According to DD-r2SCANH, ScInAl2N4 in P-4m2, No. 115 (pressurized to 5 GPa) has a calculated band gap of 3.68 eV.

Experiment gives unstrained NbS2 (2H, P63/mmc) a band gap of 0 eV (a metal, no gap). At the HSE06+D3(BJ) level, 2H-NbS2 in P63/mmc (+2% uniaxial strain along [11-20]) shows a calculated band gap of 0.00 eV.

According to DFT-HSE06, Sc2IrAg in Fm-3m has a calculated band gap of 0.00 eV.

At the HISS level, GePb9 in R3m, No. 160 shows a calculated band gap of 0.00 eV.

At the HISS level, SnGe in P-6m2, No. 187 ([0001] axis strained uniaxially by +0.75%) shows a calculated band gap of 0.00 eV.

At the revTPSS level, CdHgZn2S4 in Cm, No. 8 shows a calculated band gap of 1.08 eV.

At the DFT-r2SCAN level, TiSTe in P-3m1, No. 164 ((0001) plane strained biaxially by -4.5%, remaining dimensions unchanged) shows a calculated band gap of 0.00 eV.

According to DFT-HSE06, NbIrP in P-62m, No. 189 (fixed ZrIrP cell) has a calculated band gap of 0.00 eV.

At the DFT (LDA) level, Al3NPAs in Imm2, No. 44 ((001) plane strained biaxially by -3%, remaining dimensions unchanged) (remark: doubtful: the gap is so narrow that the bands may be crossed or inverted) shows a calculated band gap of 0.10 eV.

At the DFT-HSE06 level, Zn3Se2Te in Imm2, No. 44 (under biaxial strain of +3% in the (001) plane) shows a calculated band gap of 2.03 eV.

At the DD-RSH-CAM level, AgKH2 in R3m, No. 160 shows a calculated band gap of 2.34 eV.

According to DFT-HSE06, LaIrGa3 in Fmm2, No. 42 has a calculated band gap of 0.00 eV.

According to DFT (LDA), Pb2MgSn2S5 in R-3m, No. 166 (fixed Pb2CdSn2S5 cell) has a calculated band gap of 0.00 eV.

According to DFT-HSE06, ZrHfRu2 in Fm-3m, No. 225 (fixed ZrNbRu2 cell) has a calculated band gap of 0.00 eV.

According to DFT-r2SCAN, Mn2SnSe4 in P2/m, No. 10 (remark: doubtful: the gap is so narrow that the bands may be crossed or inverted) has a calculated band gap of 0.09 eV.

At the GW (G₀W₀@r2SCAN) level, CsLiI2 in P4/nmm, No. 129 ([001] axis strained uniaxially by +3%) shows a calculated band gap of 5.51 eV.

According to HSE12, BeZn2CdSeTe3 in Pm, No. 6 (pressurized to 4 GPa) has a calculated band gap of 2.22 eV.

In experiments on Ni2B (I4/mcm), the band gap is 0 eV (metallic, no gap). According to DFT-HSE06, Ni2B in I4/mcm, No. 140 has a calculated band gap of 0.00 eV.

At the DFT (LDA) level, BaAl2As2 in R-3m, No. 166 shows a calculated band gap of 0.00 eV.

According to DFT-HSE06, Ta2Zr2CN in P3m1 has a calculated band gap of 0.00 eV.

At the DFT-HSE06 level, Ga4GeAs2Se in I-42m shows a calculated band gap of 1.19 eV.

According to DFT-HSE06, TiMoPtNi in Pmmm, No. 47 has a calculated band gap of 0.00 eV.

According to HSE03, CaMgSe2 in C2/m, No. 12 has a calculated band gap of 2.81 eV.

According to DFT-HSE06, Al2Si2O7 in C2/m, No. 12 has a calculated band gap of 7.31 eV.